{"compound": "IrCo2CuAl4", "space_group": "R-3m", "method": "MS-B86bl", "electronic density of states near the Fermi level (within about 0.2 eV) [states/eV per atom]": 0.639}
{"compound": "CaPbSn2O6", "space_group": "Pmm2", "system": "under an applied pressure of 3 GPa", "method": "PET-MAD-S 1.6 (machine-learned potential)", "atomic volume [Å³ per atom]": 13.2}
{"compound": "ZrTiVN3", "space_group": "P3m1", "system": "+1.6% biaxial strain in the (0001) plane", "method": "PET-OMat-S (machine-learned potential)", "energy relative to the unstrained structure [meV/atom]": 5.061, "average of the two in-plane principal stresses (tension taken as positive) [GPa]": 5.146}
{"compound": "C4N5Se3", "space_group": "P-1", "system": "ε_biax = +2% in the (001) plane", "method": "r2SCAN+rVV10", "remark": "doubtful: the average over energy may be far from the value at the Fermi level itself, and can even change the other way", "electronic density of states near the Fermi level (within about 0.4 eV) [states/eV per atom]": 0.189}
{"compound": "CaPtGa6", "space_group": "P4/mmm", "system": "+1% biaxial strain parallel to (001), zero out-of-plane strain", "method": "r²SCAN", "electronic density of states near the Fermi level (within about 0.2 eV) [states/eV per atom]": 0.261}
{"compound": "Ba3NaMg4", "space_group": "P4/mmm", "system": "on the lattice of Ba3SrMg4", "method": "HSE12s", "calculated VBM–CBM gap [eV]": 0.00}
{"compound": "UV2", "space_group": "Fd-3m", "method": "N12", "electronic density of states near the Fermi level (within about 0.2 eV) [states/eV per atom]": 2.103}
{"compound": "W3VSe3Te5", "space_group": "P3m1", "method": "rev-vdW-DF2", "atomic volume [Å³ per atom]": 23.5}